Simulation summary

1. In₃Y₂Si [Pmm2]: DFT-r2SCAN plasma frequency 3.68 eV, √⟨v_F²⟩ 5.65 ×10⁵ m/s, interconnect figure of merit ρλ 22.0 ×10⁻¹⁶ Ω m², lowest Drude plasma frequency 3.52 eV, largest principal plasma frequency 3.81 eV, ρλ product along the best axis 20.0 ×10⁻¹⁶ Ω m²
2. PdTiGe [P-62m]: DFT-r2SCAN plasma frequency 1.47 eV, √⟨v_F²⟩ 2.10 ×10⁵ m/s, interconnect figure of merit ρλ 56.7 ×10⁻¹⁶ Ω m², lowest Drude plasma frequency 1.24 eV, largest principal plasma frequency 1.85 eV, ρλ product along the best axis 43.1 ×10⁻¹⁶ Ω m²
3. Sn₂GaCa [I4/mmm]: DFT-r2SCAN plasma frequency 6.91 eV, √⟨v_F²⟩ 10.4 ×10⁵ m/s, interconnect figure of merit ρλ 11.1 ×10⁻¹⁶ Ω m², lowest Drude plasma frequency 6.32 eV, largest principal plasma frequency 7.19 eV, ρλ product along the best axis 10.5 ×10⁻¹⁶ Ω m²
4. Pd₈TiSb₂ [C2/m]: DFT-r2SCAN plasma frequency 3.22 eV, √⟨v_F²⟩ 4.34 ×10⁵ m/s, interconnect figure of merit ρλ 22.4 ×10⁻¹⁶ Ω m², lowest Drude plasma frequency 2.51 eV, largest principal plasma frequency 3.54 eV, ρλ product along the best axis 18.3 ×10⁻¹⁶ Ω m²